Within PBEsol on HSE06 geometries, a complex of Al-site Y and a N vacancy in aluminum nitride (charge 0, spin 1/2, about Cs symmetry, nucleus: N with 4 Al at 1.87 to 1.90 Å, 3.68 Å from the atom with the most spin, mean of 2 alike) (remark: the sign means little, as η is near 1) is found to have a ¹⁴N nuclear quadrupole coupling constant of -0.13 MHz.